Calculated properties

With r²SCAN, we obtain for Pr2ThS5 (Pnma) (at 600 K) a median heat-carrier MFP of 20 nm, a median group velocity of heat-carrying phonons of 2.3 km/s and a median lifetime of heat-carrying phonons of 7.3 ps.
Calculations on Ba5Ga4S7Te4 (Imm2) with r2SCAN+rVV10 and r2SCAN yield a C44 of 9.6 GPa, a C55 of 21.0 GPa and a C66 of 30.4 GPa.
Calculations on BPrS3 (Pna2_1) (at 300 K) with r²SCAN yield a κ_ph of 1.5 W/mK, a κ_L (isotopically pure) of 1.5 W/mK, a phonon thermal conductivity for a grain size of 100 nm of 1.1 W/mK, a lattice contribution to the thermal diffusivity of 0.94 mm²/s, a C_V of 1.63 MJ/(m³ K) and a heat-capacity-weighted anharmonic phonon linewidth as a percentage of frequency of 2.5.
Calculations on holes in N3Sr2Ta (Cmc2_1) with r2SCAN+SOC yield a S (900 K, doping 1e+18 cm⁻³) of 827 uV/K, a S (900 K, doping 1e+19 cm⁻³) of 629 uV/K, a S (900 K, doping 1e+20 cm⁻³) of 431 uV/K and a S (900 K, doping 1e+21 cm⁻³) of 236 uV/K.